Task: estimate the DFT (r2SCAN) result for Cu4LaMgSc2 (R-3m).
Answer: maximum ρλ over the transport axes 17.6 ×10⁻¹⁶ Ω m²

Q: What does DFT (r2SCAN) give for Al2FeIr (P4/mmm)?
A: The maximum ρλ over the transport axes is 35.4 ×10⁻¹⁶ Ω m².

Q: What does DFT (r2SCAN) give for Pd7AgP2 (I4/mmm)?
A: The maximum ρλ over the transport axes is 15.5 ×10⁻¹⁶ Ω m².

Task: estimate the r2SCAN+rVV10 result for BiCa2Sn2 (P4/mbm).
Answer: maximum ρλ over the transport axes 38.9 ×10⁻¹⁶ Ω m²